PBEsol on rescaled r2SCAN geometries gives a free-standing 0.71 nm thick (111) film of Al3Sc (Pm-3m) (3 atomic layers, with 3.5 H atoms/nm² adsorbed in an ordered layer on the top face, 300 K, current along [10-1]) (remark: not checked against measurements) a ballistic conductance per width G/W at -0.2 eV relative to the Fermi level of 3.93 G₀/nm, a ballistic conductance per width G/W at -0.1 eV relative to the Fermi level of 3.32 G₀/nm, a ballistic conductance per width G/W at +0.1 eV relative to the Fermi level of 3.51 G₀/nm and a ballistic conductance per width G/W at +0.2 eV relative to the Fermi level of 4.42 G₀/nm.
r2SCAN gives a free-standing 5.06 nm thick (110) film of Cu (Fm-3m) (40 atomic layers, 300 K, current along [1-10]) (remark: not checked against measurements) a ballistic conductance per width G/W at -0.2 eV relative to the Fermi level of 73.7 G₀/nm, a ballistic conductance per width G/W at -0.1 eV relative to the Fermi level of 75.0 G₀/nm, a ballistic conductance per width G/W at +0.1 eV relative to the Fermi level of 75.8 G₀/nm and a ballistic conductance per width G/W at +0.2 eV relative to the Fermi level of 75.8 G₀/nm.
PBEsol + non-self-consistent spin-orbit coupling on rescaled r2SCAN geometries predicts that a free-standing 0.63 nm thick (110) film of RuAl (Pm-3m) (3 atomic layers, 300 K, current along [001]) (remark: not checked against measurements) has a Sharvin conductance per unit width of 8.51 G₀/nm, a ballistic conductance per unit area of 1.04 ×10¹⁵ S/m², a ballistic conductance per unit area normalised by its bulk value of 0.825 and a σ/σ_bulk (same constant τ) of 0.542.
r2SCAN predicts that a free-standing 0.43 nm thick (100) film of cubic Mo₃Si (Pm-3n) (3-layer slab, Mo/Si-terminated on both sides, transport along the lower-conductivity in-plane <100> direction at 300 K) (remark: not checked against measurements; magnetic here, unlike the bulk, perhaps spuriously) has a Sharvin conductance per unit width of 5.10 G₀/nm, a ballistic conductance per unit area of 0.923 ×10¹⁵ S/m², a ballistic conductance per unit area normalised by its bulk value of 1.12, a σ/σ_bulk (same constant τ) of 0.935 and a ratio of majority-spin to total ballistic conductance of 43 %.
PBEsol on rescaled r2SCAN geometries gives a free-standing 1.11 nm thick (0001) film of hexagonal MoP (P-6m2) (7 atomic planes, Mo termination on each side, ordered O adsorption on the top surface at 5.5 atoms nm⁻², [11-20] transport at 300 K) (remark: not checked against measurements) a Sharvin conductance per unit width of 7.67 G₀/nm, a ballistic conductance per unit area of 0.538 ×10¹⁵ S/m², a ballistic conductance per unit area normalised by its bulk value of 0.856, a σ/σ_bulk (same constant τ) of 0.373 and a ballistic conductance relative to the clean film along the same crystal direction of 0.789.
PBEsol on rescaled r2SCAN geometries predicts that a free-standing 0.68 nm thick (110) film of Ir (Fm-3m) (5 atomic layers, with 9.5 Cl atoms/nm² adsorbed in an ordered layer on the top face, 300 K, current along [1-10]) (remark: not checked against measurements; functionals differ widely on its moments; the adsorbed atoms are so close that they probably repel and overlap) has a Sharvin conductance per unit width of 14.6 G₀/nm, a ballistic conductance per unit area of 1.66 ×10¹⁵ S/m², a ballistic conductance per unit area normalised by its bulk value of 0.814, a σ/σ_bulk (same constant τ) of 0.497 and a ballistic conductance relative to the clean film along the same crystal direction of 0.944.
PBEsol on rescaled r2SCAN geometries predicts that a free-standing 0.62 nm thick (110) film of cubic CoSi (P2₁3) (12-atomic-layer slab, Si-terminated on both sides, each cut 0.58 Å above the next Co/Si layer, transport along [1-10] at 300 K) (remark: not checked against measurements; functionals differ widely on its moments) has a Sharvin conductance per unit width of 3.15 G₀/nm, a ballistic conductance per unit area of 0.394 ×10¹⁵ S/m², a ballistic conductance per unit area normalised by its bulk value of 5.18, a σ/σ_bulk (same constant τ) of 5.51 and a ratio of majority-spin to total ballistic conductance of 71 %.
PBEsol + non-self-consistent spin-orbit coupling on rescaled r2SCAN geometries gives a free-standing 1.26 nm thick (10-10) film of hexagonal WC (P-6m2) ([1-210] transport at 300 K, 10 atomic planes, top and bottom surfaces differ, upper one terminated by C) (remark: not checked against measurements; functionals differ widely on its moments) a ballistic conductance per width G/W at -0.2 eV relative to the Fermi level of 13.7 G₀/nm, a ballistic conductance per width G/W at -0.1 eV relative to the Fermi level of 13.0 G₀/nm, a ballistic conductance per width G/W at +0.1 eV relative to the Fermi level of 10.7 G₀/nm and a ballistic conductance per width G/W at +0.2 eV relative to the Fermi level of 9.13 G₀/nm.